Calculated properties

At the RPBE level, Si dangling bond back-bonded to two Si and one O near the interface of the HfO2/SiO2/Si(001) stack (0.6 Å into the Si from interface 1, the upper (001) face of Si against SiO2, total charge 0, reaction: Si• + HCl → Si-Cl + H) (remark: one path at one site in one model; the released atom ends up bonded, not free; not checked against measurements) shows an E_IS − E(DB⁰) − E(HCl, gas) of 1.39 eV, a relative energy of the transition state (zero: separated neutral dangling bond and HCl gas molecule) of 1.84 eV and a reaction energy ΔE_r with non-interacting reactants and non-interacting products of 1.28 eV.
According to HSE06, a Si dangling bond (backed by two Si and one Ge, a model of the Pb1 centre) near the interface of SiO2/Si0.75Ge0.25(001) strained to Si (1.0 Å into the Si0.75Ge0.25 from interface 1, total charge 0, reaction: Si• + HCl → Si-Cl + H) (remark: one path at one site in one model; not checked against measurements) has an E_IS − E(DB⁰) − E(HCl, gas) of 0.23 eV, a FS energy referenced to the separated reactants, neutral dangling bond and gas-phase HCl of 1.52 eV and a reaction energy ΔE_r with non-interacting reactants and non-interacting products of 1.50 eV.
At the HISS level, an undercoordinated C atom substituting for Si in the topmost layer and bonded only to three C near the boundary between SiO2 and the polar faces of 4H-SiC (model 4) (0.9 Å into the 4H-SiC from interface 1, the Si face, (0001), of 4H-SiC against SiO2, total charge 0, reaction: C• + HCl → C-Cl + H) (remark: one path at one site in one model; not checked against measurements) shows an E_IS − E(DB⁰) − E(HCl, gas) of 0.94 eV, a relative energy of the transition state (zero: separated neutral dangling bond and HCl gas molecule) of 2.45 eV, a FS energy referenced to the separated reactants, neutral dangling bond and gas-phase HCl of 2.12 eV and a reaction energy ΔE_r with non-interacting reactants and non-interacting products of 2.06 eV.
At the LC-ωPBE level, an unsaturated Ga bond with As_2O back-bonds near the interface of Al2O3 on cation-terminated In0.5Ga0.5As(001) (0.5 Å into the In0.5Ga0.5As from interface 2, the lower cation-terminated (001) face of In0.5Ga0.5As against Al2O3, total charge 0, reaction: Ga• + HCl → Ga-Cl + H) (remark: one path at one site in one model; the dangling bond's spin starts on another atom; the released atom ends up bonded, not free; not checked against measurements) shows an E_IS − E(DB⁰) − E(HCl, gas) of 0.05 eV, a relative energy of the transition state (zero: separated neutral dangling bond and HCl gas molecule) of 0.22 eV and a reaction energy ΔE_r with non-interacting reactants and non-interacting products of 0.26 eV.